With GGA-PBEsol, we obtain for WCuBa₂O₆ (I4/mmm, No. 139) (remark: doubtful: the moment doesn't fit the electron count, so bands are partly filled on this k-mesh) an electronic density of states near the Fermi level (within about 0.4 eV) of 0.153 states/eV per atom, a spin polarization ratio near the Fermi energy of -20.33 % and a maximum spin magnetic moment on a single atom of 0.570 Bohr magnetons. Calculations on a neutral C vacancy (site 3 of 3) in Ta2W3C5 (Amm2) (30-atom cell) with DFT-LDA yield an electronic density of states near the Fermi level (within about 0.4 eV) of 0.440 states/eV per atom. Calculations on Zn at the In position (ZnIn) in In₂Ti₅N₃ (R3̄m, No. 166) (1-in-8 replacement) with GGA-PBEsol yield an electronic density of states near the Fermi level (within about 0.4 eV) of 0.506 states/eV per atom. Calculations on neutral N on the C site (NC) in Hf₄CN₃ (C2/m, No. 12) (cell size N_atoms = 48) with HISS yield an electronic density of states near the Fermi level (within about 0.4 eV) of 0.217 states/eV per atom. With MGGAC, we obtain for O at the N position (ON) in Zr₄BN₂ (Cmcm, No. 63) (1-in-12 replacement) an electronic density of states near the Fermi level (within about 0.4 eV) of 0.362 states/eV per atom. With r2SCAN+SOC, we obtain for a neutral B interstitial in Mg3Ir2RhIn3 (P-62m) (27-atom cell) an electronic density of states near the Fermi level (within about 0.4 eV) of 0.390 states/eV per atom. Calculations on Zn at the Al position (ZnAl) in AlCa₂O₄ (I4/mmm, No. 139) (1-in-5 replacement) with HSE06 hybrid DFT (remark: doubtful: the cell isn't fully relaxed) yield an electronic density of states near the Fermi level (within about 0.4 eV) of 0.364 states/eV per atom. With SCAN+rVV10, we obtain for Sn₂Sc₂Mg (P4/mbm, No. 127) an electronic density of states near the Fermi level (within about 0.4 eV) of 0.481 states/eV per atom. With r2SCAN+D3(BJ)-ATM, we obtain for Pt at the Ag position (PtAg) in In₆AgBa (P4/mmm, No. 123) (1-in-4 replacement) an electronic density of states near the Fermi level (within about 0.4 eV) of 0.323 states/eV per atom. Calculations on Cd at the Ga position (CdGa) (site 1 of 3) in Ga₈CuMg₂ (Cmmm, No. 65) (1-in-24 replacement) with GGA-PBEsol yield an electronic density of states near the Fermi level (within about 0.4 eV) of 0.368 states/eV per atom. Calculations on MnFe2Al (F-43m) with r2SCAN+rVV10 yield an electronic density of states near the Fermi level (within about 0.4 eV) of 0.887 states/eV per atom, a spin polarization ratio near the Fermi energy of 0.04 % and a maximum spin magnetic moment on a single atom of 3.339 Bohr magnetons. With r2SCAN meta-GGA, we obtain for a neutral Mg vacancy in Mg2Rh2Al (P4/mbm) (40-atom cell) an electronic density of states near the Fermi level (within about 0.4 eV) of 0.207 states/eV per atom. Calculations on Sr at the Mg position (SrMg) (site 2 of 2) in WScMg₂O₆ (R3, No. 146) (1-in-8 replacement) with r2SCAN-L yield an electronic density of states near the Fermi level (within about 0.4 eV) of 0.552 states/eV per atom. Calculations on Ga at the Ca position (GaCa) (6-fold site) in Ir₃Ca₅O₁₂ (P6̄2m, No. 189) (1-in-10 replacement) with r2SCAN+SOC yield an electronic density of states near the Fermi level (within about 0.4 eV) of 0.394 states/eV per atom. With HSE06 hybrid DFT, we obtain for P at the N position (PN) (site 2 of 2) in InHf₄N₃ (P6₃/mmc, No. 194) (1-in-18 replacement) an electronic density of states near the Fermi level (within about 0.4 eV) of 0.196 states/eV per atom. With DFT-LDA, we obtain for PtNiNb₂ (C2/m, No. 12) an electronic density of states near the Fermi level (within about 0.4 eV) of 0.944 states/eV per atom. With optB88-vdW, we obtain for a neutral Pd-on-Sn antisite in Pd5SnGe (P4/mmm) (28-atom cell) an electronic density of states near the Fermi level (within about 0.4 eV) of 0.406 states/eV per atom. With r2SCAN meta-GGA, we obtain for Co substituting for Ni (site 1 of 2) in SrNi4O8 (R-3m) (6.25% Co) an electronic density of states near the Fermi level (within about 0.4 eV) of 0.443 states/eV per atom, a spin polarization ratio near the Fermi energy of 29.53 %, a net spin magnetisation per cell of 6.882 Bohr magnetons and a maximum spin magnetic moment on a single atom of 1.657 Bohr magnetons. With r2SCAN meta-GGA, we obtain for Ga₂La₈Si (P1̄, No. 2) an electronic density of states near the Fermi level (within about 0.4 eV) of 0.993 states/eV per atom. With GGA-PBEsol, we obtain for NiCoCaSi₂ (I4̄m2, No. 119) an electronic density of states near the Fermi level (within about 0.4 eV) of 0.649 states/eV per atom. Calculations on BiZr (P2₁3, No. 198) with DFT-LDA yield an electronic density of states near the Fermi level (within about 0.4 eV) of 0.530 states/eV per atom. Calculations on HfPtSi2 (Pmn21) with GGA-PBEsol yield an electronic density of states near the Fermi level (within about 0.4 eV) of 0.342 states/eV per atom. With r2SCAN meta-GGA, we obtain for Fe substituting for Pd (next to 4 Mn and 8 Pt) in MnPt4Pd3 (C2/m) (1 in 12) an electronic density of states near the Fermi level (within about 0.4 eV) of 0.973 states/eV per atom, a spin polarization ratio near the Fermi energy of 6.39 %, a net spin magnetisation per cell of 26.1 Bohr magnetons and a maximum spin magnetic moment on a single atom of 4.115 Bohr magnetons. Calculations on a neutral S vacancy (site 1 of 2) in NbMo3S2Se6 (P3m1) (36-atom cell) with GFN1-xTB (tight binding) (remark: doubtful: it relaxed to a cell whose proportions differ from the given one's by over 8%) yield an electronic density of states near the Fermi level (within about 0.4 eV) of 0.416 states/eV per atom. With HSE06 hybrid DFT, we obtain for Zr at the Pd position (ZrPd) (site 1 of 2) in alpha-Pd₃Nb (1-in-27 replacement) an electronic density of states near the Fermi level (within about 0.4 eV) of 0.388 states/eV per atom. Calculations on neutral W on the Mo site (WMo) in ordered W₀.₂₅Mo₀.₇₅ (Pm3̄n, No. 223) (cell size N_atoms = 32) with GGA-PBEsol yield an electronic density of states near the Fermi level (within about 0.4 eV) of 0.605 states/eV per atom. With WC, we obtain for ZnPtMg (F4̄3m, No. 216) (remark: doubtful) an electronic density of states near the Fermi level (within about 0.4 eV) of 0.339 states/eV per atom. Calculations on a neutral Pd-on-Ge antisite in HfPdGe (P63mc) (36-atom cell) with r2SCAN meta-GGA yield an electronic density of states near the Fermi level (within about 0.4 eV) of 0.310 states/eV per atom. With HSE03, we obtain for K at the Sr position (KSr) in SnPt₃Sr₂ (R3̄m, No. 166) (1-in-8 replacement) an electronic density of states near the Fermi level (within about 0.4 eV) of 0.356 states/eV per atom. Calculations on Ge3Bi2Te6 (P1) with r2SCAN+rVV10 yield an electronic density of states near the Fermi level (within about 0.4 eV) of 0.260 states/eV per atom. With OFR2, we obtain for NiCo₂Fe₅ (I4/mmm, No. 139) an electronic density of states near the Fermi level (within about 0.4 eV) of 0.748 states/eV per atom, a spin polarization ratio near the Fermi energy of -56.44 % and a maximum spin magnetic moment on a single atom of 2.748 Bohr magnetons. Calculations on neutral Pd on the Rh site (PdRh) (site 2 of 3) in PdRh₅Y₆ (Cmmm, No. 65) (cell size N_atoms = 36) with EV93 yield an electronic density of states near the Fermi level (within about 0.4 eV) of 0.515 states/eV per atom.